Calculated properties

We ran r2SCAN with HSE06 band edges on crystalline ScVN2 on amorphous ZrO2 with 7 O/nm² between them (remark: a learned potential made the glass; doubtful) and found that its hole Schottky barrier is 4.175 eV.
We ran r2SCAN on Ga_Ge or Ga_Si substitutional defect at the Ti₅Si₃(0001)/Si₀.₅Ge₀.₅(111) interface (1.88 x 10^14 cm^-2) (remark: another sort of site lies lower; the contact is strongly strained; an idealized interface; this method failed its lab check) and found that its energy on the Ge site in the first atomic layer of Si₀.₅Ge₀.₅ relative to the main interface site is 0.17 eV, its relative energy of an interstitial in the bulk of Ti₅Si₃ (main interface site as zero) is -0.06 eV and its energy at the Si site in bulk Ti₅Si₃ relative to the main interface site is 0.96 eV.